Simulation summary

Formula; Space group; System; Theory; Remark; Substitution energy [eV]
tungsten manganese silicide WMn₂Si; P4/mmm; Ge dopant on a Si site, 1-in-8 replacement; PET-OMat-S (machine-learned potential); -; 0.92
Na₂ZrGe₂O₇; P1̄; F dopant on an O site (site 4 of 7), 1-in-14 replacement; DFT-PBEsol; -; 0.73
In₂Ga₄P₅Sb; Cm; Pb dopant on a Ga site (site 4 of 4), 1-in-12 replacement; DFT-HSE06; doubtful: it includes the strain energy of another functional's geometry; 2.14
Sr2Pd5P2; P4/mmm; La substituting for Sr (16-fold site), 1 in 8; DFT-r2SCAN; -; -0.95
iridium germanide IrGe₄; P3₁21; Re dopant on a Ge site (site 2 of 3), 1-in-24 replacement; SCAN+rVV10; doubtful: it includes the strain energy of another functional's geometry; 2.46
manganese tin germanide Mn₃SnGe₂; P6/mmm; Pb dopant on a Sn site, 1-in-6 replacement; DFT-r2SCAN; -; 0.56
MoO2Cl2; -; F substituting for O (site 2 of 2) in a sheet, 1 in 8; DFT-r2SCAN; -; -0.84
calcium phosphide Ca₅P₈; C2/m; La dopant on a Ca site (site 1 of 3), 1-in-10 replacement; DFT-r2SCAN; -; 0.13
epsilon-GaSe; -; Pt dopant on a Se site (site 2 of 2), 1-in-16 replacement; DFT-PBEsol; doubtful: it includes the strain energy of another functional's geometry; 1.71
IrAg2Zn5; C2/m; Pt substituting for Ir, 1 in 4; N12; doubtful: it includes the strain energy of another functional's geometry; -0.53
cubic NbC; -; Pb dopant on a Nb site, 1-in-16 replacement; DFT (LDA); doubtful: it includes the strain energy of another functional's geometry; 8.01
cubic antiperovskite Ca₃GeO; -; S dopant on an O site, 1-in-8 replacement; DFT-HSE06; -; 3.47
calcium titanium oxide CaTi₂O₄; Cmcm; Sb dopant on a Ca site, 1-in-6 replacement; MS-B86bl; doubtful: it includes the strain energy of another functional's geometry; 6.73
strontium platinum palladium silicide Sr₂PtPd₃Si₄; C222; In dopant on a Pd site (4-fold site), 1-in-9 replacement; DFT (LDA); doubtful: it includes the strain energy of another functional's geometry; 1.35
B8 MgTe; -; Bi dopant on a Mg site, 1-in-24 replacement; DFT-HSE06; doubtful: it includes the strain energy of another functional's geometry; 3.04
Al₃As₂Sb; Pmn2₁; Sn dopant on an Al site (next to 4 As), 1-in-12 replacement; PET-MAD-S 1.6 (machine-learned potential); -; 1.26
orthorhombic perovskite KNbO₃; -; Ge dopant on a Nb site, 1-in-8 replacement; DFT-PBEsol; -; 6.23
Ti₆TaSiC₄; P6̄m2; Sc dopant on a Ta site, 1-in-4 replacement; DFT-PBEsol; -; -0.07
RuPt; C2/m; Ni substituting for Pt, 1 in 18; DFT-r2SCAN; -; 0.13
PuH2; Fm-3m; W substituting for Pu, 1 in 8; DFT (LDA); not the ground state; 1.67
magnesium indium aluminum oxide MgInAlO₄; Cm; Cd dopant on an Al site (4-fold site), 1-in-4 replacement; DFT-PBEsol; -; 5.46
CsCl-type UAs; -; Si dopant on an As site, 1-in-16 replacement; MACE-MPA-0 (machine-learned potential); -; 1.12
nickel chromium titanium oxide NiCr₂TiO₆; R3; Zr dopant on a Ti site, 1-in-4 replacement; DFT-r2SCAN; -; -0.36
calcium iridium oxide Ca₄IrO₆; R3̄c; Zr dopant on a Ca site (6-fold site), 1-in-16 replacement; SevenNet-l3i5 (machine-learned potential); -; -1.83